We ran DD-PBE0 on HSE06 geometries on a vacancy of N in Si2N2O in Cmc21 (charge 0, spin 1/2, about C1 symmetry, nucleus: O with 2 Si at 1.62 to 1.63 Å, 1.62 Å from the atom with the most spin) (remark: a lower, rearranged state exists; the state is in doubt) and found that its isotropic ¹⁷O HFCC is -46.2 MHz, its ¹⁷O anisotropic hfi parameter (A∥ − a)/2 is -10.3 MHz, its ¹⁷O NQCC is -5.01 MHz and its local spin population from Voronoi analysis is 0.063 electrons.